Computed values

Compound & Symmetry & System & Method & Chemical isomer shift of Ir relative to iridium metal [mm/s] \\
\hline
monoclinic Sn$_{3}$IrS$_{8}$ & C2/m, No. 12 & 193Ir Mössbauer spectrum & r2SCAN+rVV10 & -0.67 \\